interface of β-Al$_{0.25}$Ga$_{1.75}$O$_{3}$ with β-Al$_{1.25}$In$_{0.5}$Ga$_{0.25}$O$_{3}$, coherently strained to (−201)-oriented β-Ga$_{2}$O$_{3}$ | a dielectric-dependent hybrid with spin–orbit coupling (remark: this method failed a lab check: barrier for holes) | hole barrier from β-Al$_{0.25}$Ga$_{1.75}$O$_{3}$ into β-Al$_{1.25}$In$_{0.5}$Ga$_{0.25}$O$_{3}$ -0.120 eV
trigonal CaMg$_{2}$Sb$_{2}$(0001)/tetragonal AlGaAs$_{2}$(100) [zincblende (110)] stack | r2SCAN+rVV10 with HSE06 band edges | hole barrier from CaMg$_{2}$Sb$_{2}$ into AlGaAs$_{2}$ 0.54 eV | electron barrier from AlGaAs$_{2}$ into CaMg$_{2}$Sb$_{2}$ -0.04 eV
β-Ga$_{2}$O$_{3}$(100) with a RhAs overlayer | DFT-r2SCAN | interface energy 1.60 J/m^2
Ti3Au on Ge(110) | r2SCAN with HSE06 band edges (remark: this method failed its lab check) | electron barrier height 0.59 eV | hole barrier height 0.06 eV
interface of BaTiO$_{3}$ with KTa$_{0.5}$Nb$_{0.5}$O$_{3}$, coherently strained to (001)-oriented SrTiO$_{3}$ | a dielectric-dependent hybrid with spin–orbit coupling (remark: this method failed a lab check: barrier for electrons) | electron barrier from BaTiO$_{3}$ into KTa$_{0.5}$Nb$_{0.5}$O$_{3}$ -0.316 eV
P6/mmm HfB2(0001) on P63/mmc InSe(0001) | r2SCAN+rVV10 | shortest distance across the interface 2.57 Å | interface dipole (ID) -0.21 eV
rhombohedral Ca$_{2}$PI(0001)/hexagonal WS$_{2}$(0001) stack | r2SCAN+rVV10 with HSE06 band edges | hole barrier from Ca$_{2}$PI into WS$_{2}$ 0.05 eV | electron barrier from WS$_{2}$ into Ca$_{2}$PI 0.87 eV
Si(111) with a TiSi$_{2}$ overlayer, with interfacial Hf | r2SCAN with HSE06 band edges (remark: this method failed its lab check) | electron barrier height 0.46 eV | hole barrier height 0.66 eV
4H-SiC(0001) with a PtZn overlayer | r2SCAN with HSE06 band edges (remark: this method failed its lab check) | electron barrier height 1.81 eV | hole barrier height 1.33 eV
tetragonal FeGa$_{3}$(101) grown on hexagonal LiO(10-12) | r2SCAN+rVV10 | work per unit area to separate the interface into two free surfaces 3.84 J/m^2 | shortest distance across the interface 1.81 Å | interface dipole (ID) 0.80 eV
Si(111) with a Nb$_{5}$Si$_{3}$ overlayer, with interfacial Ca | r2SCAN with HSE06 band edges (remark: this method failed its lab check) | electron barrier height 0.18 eV | hole barrier height 0.94 eV
orthorhombic Sc$_{2}$Se$_{3}$(001)/cubic Dy$_{2}$O$_{3}$(110) stack | r2SCAN+rVV10 with HSE06 band edges (remark: 4f levels left out) | hole barrier from Sc$_{2}$Se$_{3}$ into Dy$_{2}$O$_{3}$ 2.37 eV | electron barrier from Dy$_{2}$O$_{3}$ into Sc$_{2}$Se$_{3}$ -1.87 eV
I4/mmm Ba2ZrO4(110) on Pnma SrZnO2(001) | r2SCAN+rVV10 with HSE06 band edges | hole barrier from Ba$_{2}$ZrO$_{4}$ into SrZnO$_{2}$ -0.45 eV | electron barrier from SrZnO$_{2}$ into Ba$_{2}$ZrO$_{4}$ 0.31 eV
monoclinic HfO$_{2}$(10-1) grown on cubic NiAl(110) | r2SCAN+rVV10 (remark: an idealized interface; this method failed its lab check) | inverse interfacial capacitance density in the static limit 0.6 m²/F | relaxed-ion equivalent oxide thickness change ΔEOT 0.2 Å
cubic HoTl(110)/orthorhombic ZrO$_{2}$(110) Schottky contact | r2SCAN+rVV10 with HSE06 band edges (remark: this method failed a lab check: a barrier's change between two metals on one substrate; 4f levels left out) | electron barrier height 0.90 eV | hole barrier height 4.60 eV
cubic Cu$_{3}$Au(110)/tetragonal CsAuCl$_{3}$(112) Schottky contact | r2SCAN+rVV10 with HSE06 band edges (remark: this method failed a lab check: a barrier's change between two metals on one substrate) | electron barrier height 0.06 eV | hole barrier height 0.78 eV